Compound, Symmetry, System, Method, Remark, Result
GaInO4Zn, R3m, Ce substituting for Ga, r²SCAN with HSE06 band edges, a further charge may be stable; not checked against measurements, highest stable charge 1 e; lowest stable charge 0.00 e
Ruddlesden-Popper Sr3Ti2O7 with Ti-site Sn substitution (x = 2/2 per formula unit), -, "lowest arrangement found, stress-free, space group P21/m, the ideal Ruddlesden-Popper cell's axes a ≤ b", DFT (PBEsol), the same calculation in r2SCAN+rVV10 missed its lab check, soft-mode frequency along a 110 cm-1; soft-mode frequency along b 110 cm-1; soft-mode frequency along c 139 cm-1; soft-mode share of the ionic permittivity along a 0.31; soft-mode share of the ionic permittivity along b 0.31; soft-mode share of the ionic permittivity along c 0.10
Si–H cleavage reaction of SiHF2-H with OH⁻ in water, -, "microsolvated by 3 extra waters, 1 mol/L etchant, associative route", DLPNO-CCSD(T)/CBS//B3LYP-D4 plus ωB97M-V/SMD solvation, this method missed its lab check, "Gibbs energy of the reactant complex relative to the separated reactants (25 °C) 32.1 kJ/mol; Gibbs energy of the first intermediate relative to the separated reactants (adduct, 25 °C) -56.9 kJ/mol; Gibbs energy of the second transition state relative to the separated reactants (Si-H breaks, 25 °C) 27.8 kJ/mol; Gibbs energy of the second intermediate relative to the separated reactants (with the bond broken and a new group on the center, 25 °C) 21.8 kJ/mol; Gibbs energy of the product complex relative to the separated reactants (25 °C) -149.4 kJ/mol"
single Pt atom on free-standing monolayer 1H-WSe2 with a single W vacancy, -, -, r²SCAN+rVV10, this method missed its lab check, "binding energy (at its deepest site, against the free atom, positive if bound) 8.11 eV; energy relative to the free atom (at the transition state for passing through) -7.98 eV; energy relative to bulk Pt (at its deepest site) -2.00 eV; energy relative to bulk Pt (at the transition state for passing through) -1.87 eV; energy relative to an adatom on the pristine sheet (at its deepest site) -5.43 eV; energy relative to an adatom on the pristine sheet (at the transition state for passing through) -5.30 eV"
HfSi2, Cmcm, paired Hf and Si vacancies, PBEsol + transition-state theory with r²SCAN vibrations, the same calculation in r2SCAN missed its lab check on diffusion in compounds; a lower path may exist, log10 of the defect's own diffusion coefficient in cm²/s at 300 °C (along c) -20.3
[Ta(CH3O3S)(OH)4(H2O)](aq), -, "octahedral, singlet, ligand bound by 1 sulfuryl O; ligand, in any protonation state: methanesulfonate", B3LYP-D4/C-PCM with 12 explicit outer waters, -, mean bond length from Ta to the ligand's sulfuryl O 2.189 Å; mean bond length from Ta to hydroxide 1.931 Å; mean bond length from Ta to water 2.213 Å; number of hydrogen bonds donated to the outer waters 5; number of hydrogen bonds accepted from the outer waters 4
S-for-Ni substitution at the Σ5 (210)[001] STGB of fluorite NiSi2, -, "solute on the Ni site 0.9 Å away from the interface plane, boundary area of 1.30 nm² per solute atom", r2SCAN meta-GGA, not checked against measurements; the solute relaxes over 1 Å off that site, segregation energy from a substitutional site in bulk NiSi2 (negative if bound) -1.93 eV
O penetration into Pd(111), -, "starting at the energetically preferred surface site and ending at the preferred site in the first 2.15 Å below the surface, 1.7 O atoms/nm²", rev-vdW-DF2, -, overall barrier (without zero-point energy) 2.29 eV; zero-point correction to the barrier -0.02 eV; rate prefactor (300 °C) 7.4e+12 s⁻¹
"SnI4/hydroxylated α-Al2O3(0001), bridging OH density 15.3 nm⁻²", -, "coverage 0.73 × 10¹⁴ cm⁻², molecular state", rev-vdW-DF2//r²SCAN+rVV10, not checked against measurements, adsorption energy (negative if bound) -0.63 eV
acetic acid adsorbed on α-cristobalite SiO2(101) with 2.4 OSiMe3 and 2.4 OH per nm², -, "coverage 0.61 per nm², intact", RPBE-D3//r²SCAN+rVV10, "not checked against measurements; distant slab atoms move, so it may depend on the cell's size; one of several forms of this termination; at best metastable, as a reacted form is lower in r2SCAN+rVV10", adsorption energy (negative if bound) -0.65 eV
"TiN(100) surface, no adsorbates or surface termination groups", -, "reaction HfCl3* → HfCl2* + Cl* (further dissociation; following HfCl4 → HfCl3* + Cl*; the grafted Hf is bonded to one N of the surface), surface cell area 1.16 nm²", r²SCAN+rVV10, not checked against measurements; a lower path may exist, reverse barrier 0.17 eV
gas-phase dissociative electron attachment e⁻ + In(allyl)2 → In(allyl) + allyl⁻, -, -, PBE0-D3(BJ)//ωB97X-D3(BJ), not checked against measurements; a structure keeps a stray imaginary mode, thermochemical threshold energy at 0 K -0.10 eV
bare Co(0001), -, "reaction Ru(EtCp)2 → Ru(EtCp)* + EtCp* (Ru(EtCp)2 = bis(ethylcyclopentadienyl)ruthenium) at a full inhibitor layer of acetic acid (bound by AcOH → C2H3O2* + ½ H2; 6.8 per nm²), 1.47 nm² cell", rev-vdW-DF2//r²SCAN+rVV10, "not checked against measurements; a structure isn't fully relaxed; a surface atom is drawn up, over an unknown barrier; from a constrained structure, not a true saddle", "transition-state energy (relative to the separated reactants) 4.99 eV; activation barrier (from the adsorbed state) 5.56 eV; shift of the transition-state energy by the inhibitor (inhibited less uninhibited surface, each at its best site) 5.37 eV"
an isolated pair of neutral Ne and Y atoms, -, "lowest electronic state found, relative to the separate atoms", scalar-relativistic CCSD(T), "not checked against measurements; less sure, as one determinant describes the pair poorly", interaction energy (0.9 Å apart) 103.6 eV; interaction energy (1 Å apart) 68.16 eV
N vacancy near the interface of Si3N4 deposited on the polar faces of Al0.25Ga0.75N, -, "interface 2, Al0.25Ga0.75N (000-1) (N face)/amorphous Si3N4, d = 2.3 Å into the Si3N4, site bonded to 3 Si atoms", HSE06 hybrid DFT, one site in one model; one charge is only metastable; the glass itself may hold the carrier; the defect moves or rebonds away from this site; not converged with the cell's size; this method missed its lab check; includes rebonding, vertical level above valence band of Al0.25Ga0.75N (charge -3 to -2) 2.86 eV; relaxation energy after the vertical transition (charge -3 to -2) 1.20 eV; mass-weighted displacement ΔQ between the charge states (-2/-3) 2.8 amu^½ Å
non-crystalline In–Ga–Zn oxide with [In]:[Ga]:[Zn] = 1:2:1, -, "Ga atom (bonded to 4 O; 3.73 Å from the defect) at an O vacancy (charge 0; the missing O was bonded to 1 In, 2 Ga and 1 Zn; nearest metals In at 1.4 Å, Ga at 1.8 Å, Zn at 2.5 Å, Ga at 2.5 Å and Ga at 3.5 Å)", r2SCAN meta-GGA, "such values missed their lab check; a learned potential made the glass; the sign means little, as η is near 1", quadrupole coupling C_Q of ⁷¹Ga -22.4 MHz; field-gradient asymmetry η 0.96